HSE06@PBE run on wurtzite AlN (P63mc), (10-10) surface, 10.7 Å film finished: calculated E_gap = 3.97 eV [expt.: bulk AlN (2H, P63mc): band gap = 6.2 eV (direct)]
PBE+D3(BJ) run on NaSbSeTe (R3m) finished: average electron effective mass = 0.15 m₀